r²SCAN+rVV10 run on Sr6Bi3As [#14] finished: average Bader volume of Sr = 24.3 Å^3, average Bader volume of Bi = 69.5 Å^3, average Bader volume of As = 51.0 Å^3
DFT-r2SCAN run on hafnium germanate [#88] finished: average Bader volume of Hf = 9.5 Å^3, average Bader volume of Ge = 6.8 Å^3, average Bader volume of O = 11.4 Å^3
r²SCAN+rVV10 run on C3H5KN4O3S [#14] finished: average Bader volume of K = 19.3 Å^3, average Bader volume of C = 8.7 Å^3, average Bader volume of O = 18.0 Å^3, average Bader volume of N = 13.1 Å^3, average Bader volume of H = 5.6 Å^3, average Bader volume of S = 5.0 Å^3
r²SCAN+rVV10 run on Ba2CdAsP [Cmc21] finished: average Bader volume of Ba = 29.2 Å^3, average Bader volume of Cd = 23.1 Å^3, average Bader volume of As = 37.2 Å^3, average Bader volume of P = 37.5 Å^3
DFT-r2SCAN run on Cu6GaSi [#25] finished: average Bader volume of Cu = 11.5 Å^3, average Bader volume of Ga = 12.6 Å^3, average Bader volume of Si = 13.4 Å^3
r²SCAN+rVV10 run on K2RuONBr5 [#62] finished: average Bader volume of K = 22.4 Å^3, average Bader volume of Ru = 13.6 Å^3, average Bader volume of O = 14.6 Å^3, average Bader volume of N = 10.9 Å^3, average Bader volume of Br = 36.1 Å^3
r²SCAN+U run on Tl4Ni7(PO4)6 [#8] finished: average Bader volume of Tl = 25.7 Å^3, average Bader volume of Ni = 9.1 Å^3, average Bader volume of P = 2.8 Å^3, average Bader volume of O = 13.2 Å^3
DFT-r2SCAN run on ScZnIn [#186] finished: average Bader volume of Sc = 12.9 Å^3, average Bader volume of Zn = 20.2 Å^3, average Bader volume of In = 27.2 Å^3
r²SCAN+U run on Ca6La2Mn7CrO24 [P-1] finished: average Bader volume of Ca = 11.2 Å^3, average Bader volume of La = 16.1 Å^3, average Bader volume of Mn = 6.6 Å^3, average Bader volume of Cr = 7.4 Å^3, average Bader volume of O = 11.6 Å^3
r²SCAN+U run on Ga-1212 (Sr2PrCu2GaO7) finished: average Bader volume of Sr = 16.5 Å^3, average Bader volume of Pr = 16.0 Å^3, average Bader volume of Cu = 10.0 Å^3, average Bader volume of Ga = 9.6 Å^3, average Bader volume of O = 13.7 Å^3
DFT-r2SCAN run on Ca3AgSn [#63] finished: average Bader volume of Ca = 17.9 Å^3, average Bader volume of Ag = 45.0 Å^3, average Bader volume of Sn = 51.0 Å^3
DFT-r2SCAN run on ScFeIn2 [Cmcm] finished: average Bader volume of Sc = 13.2 Å^3, average Bader volume of Fe = 18.1 Å^3, average Bader volume of In = 24.5 Å^3
r²SCAN+rVV10 run on La5RhS4 [#139] finished: average Bader volume of La = 22.4 Å^3, average Bader volume of Rh = 30.4 Å^3, average Bader volume of S = 28.0 Å^3
r²SCAN+rVV10 run on Ba2AuZrTe5 [#36] finished: average Bader volume of Ba = 27.5 Å^3, average Bader volume of Au = 26.4 Å^3, average Bader volume of Zr = 15.5 Å^3, average Bader volume of Te = 40.1 Å^3
DFT-r2SCAN run on Pt2Ge [P4/nmm] finished: average Bader volume of Pt = 17.9 Å^3, average Bader volume of Ge = 11.8 Å^3
r²SCAN+rVV10 run on Tl2Hg3Br8 [C2/m] finished: average Bader volume of Tl = 31.7 Å^3, average Bader volume of Hg = 24.6 Å^3, average Bader volume of Br = 36.2 Å^3
DFT-r2SCAN run on MgMn2Au9 [#123] finished: average Bader volume of Mg = 5.6 Å^3, average Bader volume of Mn = 11.3 Å^3, average Bader volume of Au = 19.8 Å^3
DFT-r2SCAN run on Ca2Ag4In3 [Cmce] finished: average Bader volume of Ca = 15.4 Å^3, average Bader volume of Ag = 24.9 Å^3, average Bader volume of In = 25.4 Å^3
DFT-r2SCAN run on FeAgZn [P4/nmm] finished: average Bader volume of Fe = 12.2 Å^3, average Bader volume of Ag = 17.6 Å^3, average Bader volume of Zn = 13.1 Å^3
DFT-r2SCAN run on Pr2ReC2 [Pnma] finished: average Bader volume of Pr = 20.6 Å^3, average Bader volume of Re = 22.2 Å^3, average Bader volume of C = 15.3 Å^3
r²SCAN+rVV10 run on Rb2SnTe5 [#140] finished: average Bader volume of Rb = 27.6 Å^3, average Bader volume of Sn = 24.2 Å^3, average Bader volume of Te = 42.5 Å^3
DFT-r2SCAN run on Mg3Rh2Zn [#65] finished: average Bader volume of Mg = 5.4 Å^3, average Bader volume of Rh = 27.2 Å^3, average Bader volume of Zn = 21.2 Å^3
DFT-r2SCAN run on Ca3Pd7As4 [#12] finished: average Bader volume of Ca = 12.8 Å^3, average Bader volume of Pd = 19.3 Å^3, average Bader volume of As = 19.8 Å^3
DFT-r2SCAN run on NaCd2GaF8 [Cmmm] finished: average Bader volume of Na = 8.4 Å^3, average Bader volume of Cd = 14.6 Å^3, average Bader volume of Ga = 6.5 Å^3, average Bader volume of F = 15.2 Å^3
DFT-r2SCAN run on Ni2Zn3 [#123] finished: average Bader volume of Ni = 12.1 Å^3, average Bader volume of Zn = 12.0 Å^3
DFT-r2SCAN run on CeAsOSe2 [#11] finished: average Bader volume of Ce = 18.2 Å^3, average Bader volume of As = 21.0 Å^3, average Bader volume of O = 12.2 Å^3, average Bader volume of Se = 29.9 Å^3
DFT-r2SCAN run on V3ZnC [#63] finished: average Bader volume of V = 10.8 Å^3, average Bader volume of Zn = 16.4 Å^3, average Bader volume of C = 10.8 Å^3
DFT-r2SCAN run on Mg4Pd2Cu [R-3m] finished: average Bader volume of Mg = 6.7 Å^3, average Bader volume of Pd = 37.4 Å^3, average Bader volume of Cu = 20.5 Å^3
DFT-r2SCAN run on LiPrPtSn [#216] finished: average Bader volume of Li = 3.8 Å^3, average Bader volume of Pr = 20.7 Å^3, average Bader volume of Pt = 28.5 Å^3, average Bader volume of Sn = 28.5 Å^3
DFT-r2SCAN run on La5CoGa [#15] finished: average Bader volume of La = 29.8 Å^3, average Bader volume of Co = 25.4 Å^3, average Bader volume of Ga = 35.1 Å^3
DFT-r2SCAN run on Ca3Cd2In [#65] finished: average Bader volume of Ca = 15.8 Å^3, average Bader volume of Cd = 39.0 Å^3, average Bader volume of In = 42.2 Å^3
DFT-r2SCAN run on SrAg6Ga2 [P4/mmm] finished: average Bader volume of Sr = 19.4 Å^3, average Bader volume of Ag = 19.6 Å^3, average Bader volume of Ga = 20.3 Å^3